Computed values

r2SCAN+U fit to orders, Monte Carlo gives LaMoO₃ (R3̄c, rhombohedral) (transition: Néel) a Néel temperature from energy mapping of 299 K.
r2SCAN+U fit to orders, Monte Carlo predicts that Fe3O2F5 (Cmmm) has a Néel temperature from energy mapping of 538 K.
r2SCAN+U fit to orders, Monte Carlo gives Fe₂OF₄ (P2/m, monoclinic) a Néel temperature from energy mapping of 450 K.
r2SCAN+U fit to orders, Monte Carlo predicts that CsCoF₄ (P4/mbm, tetragonal) has a Néel temperature from energy mapping of 216 K.
r2SCAN+U+rVV10 fit to orders, Monte Carlo gives Cs₂FeCl₅ (P4/mmm, tetragonal) (transition: Néel) a Néel temperature from energy mapping of 100 K.
r2SCAN+U fit to orders, Monte Carlo predicts that RbCoO₂ (Pna2₁, orthorhombic) (transition: Néel) has a Néel temperature from energy mapping of 664 K.
r2SCAN+U+rVV10 fit to orders, Monte Carlo gives AgMnCl₃ (Pm3̄m, cubic) a Néel temperature from energy mapping of 166 K.
r2SCAN fit to orders, Monte Carlo gives beta-sodium ferrite (transition: Néel) a Néel temperature from energy mapping of 1029 K. Measurements on it find a Néel temperature of 723 K (β, orthorhombic).